Computed values

We ran PBE on Cd6S3Se2Te (space group P31m, #157) and found that its enthalpy of formation is -0.58 eV per atom. When HfTi3O8 (space group C2/m, #12) ([100], [010] shear strain component = +0.75%) is calculated with TPSS, the theoretical minimum direct energy gap is 2.071 eV.